First-principles data

Rb4Mg4RhBi3 (C2/m, monoclinic) was studied in r2SCAN, where its magnetic moment per atom equals 0.00 Bohr magnetons per atom. PbGd15O24 (P1) was studied in r2SCAN, where its modulus of rigidity equals 56 GPa and its Young's modulus equals 148 GPa. Ca3Lu2Ge5 (Pnma) was studied in r2SCAN, where its density equals 6.02 g/cm³, its E_hull (compound itself excluded from the hull) equals 30 meV/atom, its atomization energy per atom equals 4.20 eV/atom and its N(E_F) equals 0.37 per eV per atom. PtRuP8F24 (C2, monoclinic) was studied in HSE06+D3, where its atomic volume equals 16.6 Å^3/atom. The (10-14) facet of InIr(BO3)2 (R-3, rhombohedral) (on: cation) was studied in r2SCAN, where its CO adsorption energy at a metal or metalloid cation site equals -3.14 eV, its H2O adsorption energy at a metal or metalloid cation site equals -1.86 eV and its adsorption energy difference (CO minus H2O) at a metal or metalloid cation site equals -1.27 eV. Within r2SCAN, SrCa3LaYHf8Cu3Te6 (I4/mmm, tetragonal) is found to have a modulus of rigidity of 34 GPa and a Young's modulus of 86 GPa. Cs2In6Ge3Te14 (P-3m1) was studied in the study of doping limits (r²SCAN+rVV10, against HSE06's band edges), where its p-type dopability limit above the valence band edge equals 0.39 eV. Within r²SCAN+rVV10, the (001) surface of Hg(NH2)Cl (Pmma) (remark: about 0.5 eV less on a face of like energy) is found to have an electron affinity (semilocal DFT) of 3.23 eV and an ionisation energy I at the semilocal level of 6.12 eV.